compound; space group; theory; result
La2Rh4BiSb3; P-4m2; r2SCAN meta-GGA; "field gradient Vzz (La) 3.61 ×10²¹ V/m²; field gradient's asymmetry (La) 0.20; quadrupole coupling size (La) 18.0 MHz; highest NQR line (La) 3.84 MHz; field gradient Vzz (Bi) -39.3 ×10²¹ V/m²; field gradient's asymmetry (Bi) 0.00"
orthorhombic ClIn2Te; #59; r²SCAN+rVV10; "field gradient Vzz (Te) 25.0 ×10²¹ V/m²; field gradient's asymmetry (Te) 0.10; field gradient Vzz (Cl) -0.58 ×10²¹ V/m²; field gradient's asymmetry (Cl) 0.82; quadrupole coupling size (Cl) 1.14 MHz; highest NQR line (Cl) 0.629 MHz"
cubic In12La4Rh; #229; r2SCAN meta-GGA; "field gradient Vzz (La) 5.20 ×10²¹ V/m²; field gradient's asymmetry (La) 0.00; quadrupole coupling size (La) 25.9 MHz; highest NQR line (La) 5.55 MHz; field gradient Vzz (Rh) 0.00 ×10²¹ V/m²"
tetragonal O10Pb2RbTa3; #123; r2SCAN meta-GGA; "field gradient Vzz (Rb) 2.03 ×10²¹ V/m²; field gradient's asymmetry (Rb) 0.00; quadrupole coupling size (Rb) 6.56 MHz; highest NQR line (Rb) 3.28 MHz; field gradient Vzz (Pb) 4.44 ×10²¹ V/m²; field gradient's asymmetry (Pb) 0.00"